DFT results

the reaction AlH2Br* → AlHBr* + H* on Al-terminated γ-TiAl(110) by harmonic transition-state theory on r²SCAN+rVV10//rev-vdW-DF2 (remark: the same calculation in rev-vdW-DF2 missed its lab check on barriers; the slab's lower magnetic state isn't used) → log10(k$_{rev}$/s⁻¹) at 300 °C, per site at unit coverages 8.8, log10 of the reactive uptake coefficient per gas-surface collision at T = 300 °C 0.0
surface dissociation step H$_2$(ad) → 2 H(ad) on rhodium(111) with a pre-existing hydrogen coverage of 7.9 atoms per nm², 1.01 nm² of surface per periodic cell by harmonic transition-state theory on RPBE//rev-vdW-DF2 → log10(k$_{rev}$/s⁻¹) at 300 °C, per site at unit coverages 8.9, log10 of the reactive uptake coefficient at 300 °C, excluding site blocking by the layer -0.6
Rh(C$_2$H$_5$)F$_5$* → RhF$_5$* + C$_2$H$_5$* on Al/Rh-terminated RhAl(110) by harmonic transition-state theory on rev-vdW-DF2 (remark: this method missed its lab check on barriers; no saddle, as the path falls straight to the products; a reactant or product has no intact minimum; further bonds break past the saddle) → log10(k$_{rev}$/s⁻¹) at 300 °C, per site at unit coverages -6.1
the reaction SiHI2* → SiHI* + I* on Si-terminated C49-TiSi2(021) (axes a < c < b) by harmonic transition-state theory on RPBE//rev-vdW-DF2 (remark: the saddle has no imaginary mode on a rigid slab; the surface itself rearranges) → log10(k$_{rev}$/s⁻¹) at 300 °C, per site at unit coverages 3.6
the reaction [CH3][N]1[SiH]2[N]([CH3])[C]12[CH3]* → cyclo[C(CH3)(NCH3)N(CH3)SiH]* on Ir(111) by harmonic transition-state theory on r²SCAN+rVV10//rev-vdW-DF2 (remark: the same calculation in rev-vdW-DF2 missed its lab check on barriers; a bond is so stretched that an adsorbate may be little more than its pieces; it probably has a faster way to split; further bonds break past the saddle) → 300 °C reverse rate constant, log10(k/s⁻¹) 12.9
the reaction H2* → 2 H* on Mo(110) precovered with 1.1 PhEt per nm², 1.75 nm² cell, PhEt: ethylbenzene by harmonic transition-state theory on rev-vdW-DF2 (remark: this method missed its lab check on clean surfaces' barriers) → log10(k$_{rev}$/s⁻¹) at 300 °C, per site at unit coverages 4.8, log10 of the reactive uptake coefficient at 300 °C, excluding site blocking by the layer 0.0
reaction NbH2(Cp)* → NbH(Cp)* + H* on Si-terminated NbSi2(10-12) by harmonic transition-state theory on rev-vdW-DF2 (remark: this method missed its lab check on barriers) → log10(k$_{rev}$/s⁻¹) at 300 °C, per site at unit coverages 9.4
the reaction Al(CH3)Cl2* → Al(CH3)Cl* + Cl* on Ru(0001) by harmonic transition-state theory on RPBE//rev-vdW-DF2 (remark: the path may not begin at the reactant's pose; no saddle, as the path falls straight to the products) → log10(k$_{rev}$/s⁻¹) at 300 °C, per site at unit coverages 10.0, log10 of the reactive uptake coefficient per gas-surface collision at T = 300 °C 0.0